CuSCN (Pbca) by hybrid DFT (HSE06) → calculated band gap 3.69 eV [experimental value: CuSCN (phase not stated): band gap = 3.4 eV]
chalcopyrite lithium gallium telluride (I-42d, tetragonal), on the r2SCAN+rVV10 structure by hybrid DFT (HSE06) → calculated band gap 2.49 eV [experimental value: band gap = 2.31 eV (chalcopyrite)]
Pb3Bi(PO4)3 (Cc, monoclinic) by r2SCAN+D4 → calculated band gap 4.32 eV
rutile-type ruthenium dioxide by vdW-DF3-opt2 → calculated band gap 0.00 eV [experimental value: band gap = 0 eV (rutile, metallic, no gap)]